DFT results

VW2Si6 in Immm, orthorhombic, [100] axis strained uniaxially by +0.8% by GGA-PBEsol => volume per atom 13 A^3/atom
SrGa6 in Pm-3m, cubic by LDA => volume per atom 29 A^3/atom
C6N6O3 in P21, monoclinic by PET-OMAD-S+D3(BJ) (machine-learned potential) => volume per atom 13 A^3/atom
MnRu3 in Pmmn by PET-OMat-S (machine-learned potential) => volume per atom 13 A^3/atom